Compound; Symmetry; System; Functional; Median mean free path of heat carriers [nm]; Median group velocity vg of the heat carriers [km/s]; Median relaxation time of heat-carrying phonons [ps]
Ba2CoTeO6; Fm-3m; at 300 K; r²SCAN+U; 24; 2.9; 8.1
ilmenite NiTiO3; R-3; at 300 K; r²SCAN+U; 66; 4.1; 12
BaTiO3; C2/c, no. 15; at 300 K; DFT (r2SCAN); 3.5; 2.3; 2.3
BaTa2O6; Pbam, no. 55; at 600 K; DFT (r2SCAN); 3.2; 2.8; 1.2
Cu2FeSn3S8; R-3m, no. 166; at 600 K; DFT (r2SCAN); 28; 2.6; 9.5
Ag2In2Te3Se; C2; at 300 K; r²SCAN+rVV10; 46; 1.5; 29
Zn2MnPd2O8; C2/m, no. 12; at 600 K; DFT (r2SCAN); 38; 3.6; 8.6
Er3CuGeS7; P6_3, no. 173; at 300 K; DFT (r2SCAN); 37; 2.2; 14
SrMn(SeO4)2; R-3, no. 148; at 300 K; r²SCAN+U; 2.1; 2.1; 1.1
CuMnGaSe3; Cm, no. 8; at 300 K; DFT (r2SCAN); 96; 2.1; 41
KPt2S3; R-3m, no. 166; at 600 K; DFT (r2SCAN); 16; 2.1; 7.1
Sc2S3; P-3m1, no. 164; at 300 K; r²SCAN+rVV10; 35; 3.2; 10
RbFeSe2; C2/c, no. 15; at 300 K; r²SCAN+rVV10; 6.9; 1.6; 4.2
Ba6Mg11F34; P-1, no. 2; at 300 K; DFT (r2SCAN); 25; 2.6; 7.9
GaO; P4_12_12, no. 92; at 600 K; DFT (r2SCAN); 37; 2.8; 11
CaCr2Se4; P2/m, no. 10; at 300 K; DFT (r2SCAN); 24; 2.2; 11
YCr(BO3)2; R-3, no. 148; at 600 K; r²SCAN+U; 25; 4.3; 5.1
BaGe2; Pnma, no. 62; at 300 K; DFT (r2SCAN); 19; 1.7; 11
rock-salt ScSe; Fm-3m, no. 225; at 600 K; DFT (r2SCAN); 7.3; 3.0; 1.9
full-Heusler Fe2NbAl; Fm-3m; at 300 K; DFT (r2SCAN); 66; 3.7; 20
BaY2Te4; Pnma, no. 62; at 600 K; r²SCAN+rVV10; 11; 1.7; 6.5
K2CaZrSe4; P2/m; at 600 K; r²SCAN+rVV10; 6.5; 2.1; 3.1
WO3; P2_12_12_1, no. 19; at 300 K; DFT (r2SCAN); 17; 2.8; 5.0
BiSnSbO6; P-31c; at 300 K; DFT (r2SCAN); 23; 2.3; 11
IrTe6Cl3; R-3c, no. 167; at 300 K; r²SCAN+rVV10; 17; 1.7; 8.5
Ba3ZrSn2O9; P-3m1, no. 164; at 600 K; DFT (r2SCAN); 8.4; 3.1; 3.5
LiHoP4O12; C2/c, no. 15; at 600 K; DFT (r2SCAN); 9.7; 2.9; 3.4
LiInSi2O6; C2/c, no. 15; at 300 K; DFT (r2SCAN); 40; 3.6; 11
SrFeRuO6; P312; at 300 K; r²SCAN+U; 23; 2.8; 8.8
Al2(CN2)3; R-3c; at 300 K; DFT (r2SCAN); 28; 4.2; 5.5
AuO; C2/c; at 300 K; DFT (r2SCAN); 45; 1.8; 26
Y2FeO5; Pnma, no. 62; at 300 K; r²SCAN+U; 42; 3.3; 12